Calculated properties

Crystal & Symmetry & Method & Remark & Result \\
\hline
LaMg$_{2}$Pt & Cmcm & r2SCAN & - & DOS near E$_{F}$ (about ±0.2 eV) 0.509 states/eV per atom \\
RbMnS2 & I-4m2 & HSE06 & not the ground state & net magnetic moment μ 1.00 μ_B/atom \\